Ca3SbIBr2 (P4/mmm)
functional: PBEsol
remark: without LO-TO splitting
highest phonon wavenumber at q = 0 (without LO–TO splitting): 233 cm^-1